First-principles data

r²SCAN+D4 gives tetragonal In<sub>2</sub>PAs [I-42d] (uniaxial strain ∥ [001]: +1.5%, transverse dimensions constant) an energy relative to the unstrained cell of 1.710 meV/atom and a uniaxial stress, positive in tension of 1.355 GPa.

PET-OMAD-S+D3(BJ) (machine-learned potential) predicts that a sheet of Ga2SeS (+2% biaxial strain in its plane) has an energy relative to the unstrained cell of 6.740 meV/atom and a mean in-plane stress, positive in tension of 1.800 N/m.

CHGNet 0.3.0 (machine-learned potential) predicts that tetragonal Cd<sub>4</sub>HgSe<sub>5</sub> [I-4m2] (under biaxial strain of +3% in the (100) plane, other dimensions fixed) has an energy relative to the unstrained cell of 14.26 meV/atom and a mean in-plane stress, positive in tension of 2.377 GPa.

MACE-MPA-0+D3(BJ) (machine-learned potential) predicts that 4H-SnSe<sub>2</sub> (biaxially strained by -1.5% in the (0001) plane) has an energy relative to the unstrained cell of 4.449 meV/atom and a mean in-plane stress, positive in tension of -1.882 GPa.

MACE-MPA-0 (machine-learned potential) predicts that trigonal Cd<sub>4</sub>Hg<sub>2</sub>SeTe<sub>5</sub> [P3m1] (under biaxial strain of +2.4% in the (0001) plane, other dimensions fixed) has an energy relative to the unstrained cell of 10.22 meV/atom and a mean in-plane stress, positive in tension of 1.840 GPa.

PBE predicts that willemite-II Si<sub>3</sub>N<sub>4</sub> [I-43d] (biaxially strained by -3% in the (111) plane) has an energy relative to the unstrained cell of 33.96 meV/atom and a mean in-plane stress, positive in tension of -19.20 GPa.

PBEsol predicts that trigonal Mg<sub>2</sub>Zn<sub>2</sub>SSe<sub>3</sub> [P3m1] (biaxially strained by -0.5% in the (0001) plane) has an energy relative to the unstrained cell of 0.439 meV/atom and a mean in-plane stress, positive in tension of -0.531 GPa.

MACE-MPA-0 (machine-learned potential) gives PdNi2 [Immm] (+0.75% uniaxial strain along [001]) an energy relative to the unstrained cell of 0.313 meV/atom and a uniaxial stress, positive in tension of 1.037 GPa.